Calculated properties

Crystal	Space group	Method	Remark	Energy relative to the composition-weighted average of RbAuI₃ and RbAuBr₃ in their C2/m forms [meV per atom]
Rb2Au2IBr5	P1	PW91	doubtful: it includes the strain energy of another functional's geometry	-1.622